First-principles data

* AlInSb2 (R3m): DFT (PBEsol) elastic constant C33 90.59 GPa, elastic constant C44 21.61 GPa, Poisson's ratio (Hill average) 0.282, Vickers hardness (empirical estimate) 3.689 GPa, longitudinal speed of sound in a polycrystal 4.005 km/s, transverse speed of sound in a polycrystal 2.206 km/s
* CuPt (P-6m2): DFT (PBEsol) resistivity times mean free path, ρλ (along c) 12.33 10⁻¹⁶ Ω m²